DFT results

formula & space group & system & theory & remark & result \\
\hline
Cd$_2$Al$_3$ & P$\bar{3}$m1 & - & optB86b-vdW & doubtful: it includes the strain energy of another functional's geometry & formation energy per atom 0.28 eV/atom \\
Cd3Y4Fe2 & P2/m & spins ferromagnetic & GGA-PBEsol & - & average volume per atom 22.1 Å³ per atom \\